compound, symmetry, method, result
AgAuS4, P2/c, r2SCAN meta-GGA, elastic constant C44 14.3 GPa; elastic constant C55 29.5 GPa; elastic constant C66 22.1 GPa; elastic constant C15 -2.8 GPa; elastic constant C25 -4.1 GPa; elastic constant C35 1.7 GPa
Cu₂GeSe₂S, No. 44, r2SCAN meta-GGA, elastic constant C11 104 GPa; elastic constant C12 39.5 GPa; elastic constant C13 65.5 GPa; elastic constant C22 126 GPa; elastic constant C23 54.0 GPa; elastic constant C33 93.8 GPa
calcium copper arsenide (CaCu₈As₄), No. 87, r2SCAN meta-GGA, elastic constant C11 118 GPa; elastic constant C12 75.0 GPa; elastic constant C13 61.2 GPa; elastic constant C33 141 GPa; elastic constant C44 34.4 GPa; elastic constant C66 8.6 GPa
Sc₆Ge₂TeS₃, No. 12, r2SCAN meta-GGA, elastic constant C11 180 GPa; elastic constant C12 38.0 GPa; elastic constant C13 35.8 GPa; elastic constant C22 152 GPa; elastic constant C23 61.6 GPa; elastic constant C33 156 GPa
NpSe₂Br₂, No. 12, r²SCAN+rVV10, elastic constant C46 -1.0 GPa
CaCN2, R-3m, r2SCAN meta-GGA, elastic constant C11 105 GPa; elastic constant C12 38.2 GPa; elastic constant C13 56.1 GPa; elastic constant C33 217 GPa; elastic constant C44 5.7 GPa; elastic constant C14 -3.4 GPa
magnesium tantalum sulfide (MgTa₃S₆), No. 182, r2SCAN meta-GGA, elastic constant C11 209 GPa; elastic constant C12 53.0 GPa; elastic constant C13 33.0 GPa; elastic constant C33 106 GPa; elastic constant C44 35.3 GPa
Co3PdAl4, P4/mmm, r2SCAN meta-GGA, elastic constant C11 279 GPa; elastic constant C12 117 GPa; elastic constant C13 131 GPa; elastic constant C33 259 GPa; elastic constant C44 133 GPa; elastic constant C66 134 GPa
intermetallic CrPd₄Cu, No. 123, r2SCAN meta-GGA, elastic constant C11 263 GPa; elastic constant C12 94.3 GPa; elastic constant C13 150 GPa; elastic constant C33 217 GPa; elastic constant C44 94.3 GPa; elastic constant C66 45.4 GPa
Sr₂La₂MgTi₃O₁₂, No. 1, r2SCAN meta-GGA, elastic constant C11 263 GPa; elastic constant C12 85.5 GPa; elastic constant C13 87.2 GPa; elastic constant C22 297 GPa; elastic constant C23 124 GPa; elastic constant C33 279 GPa
Li₄Sr₃Si₂N₆, No. 12, r2SCAN meta-GGA, elastic constant C44 64.5 GPa; elastic constant C55 81.0 GPa; elastic constant C66 80.3 GPa; elastic constant C15 9.7 GPa; elastic constant C25 2.7 GPa; elastic constant C35 27.5 GPa
germanium dibromide, No. 14, r²SCAN+rVV10, elastic constant C11 19.4 GPa; elastic constant C12 8.9 GPa; elastic constant C13 8.4 GPa; elastic constant C22 25.0 GPa; elastic constant C23 7.1 GPa; elastic constant C33 33.6 GPa